First-principles data

Li5IrO4 (C2/m) / r2SCAN shifted to the HSE06 gap / refractive index at 589 nm at 6° to the c axis 1.79 / RI at 589 nm (along b) 1.90 / index of refraction at 589 nm approximately perpendicular to the bc-plane 2.00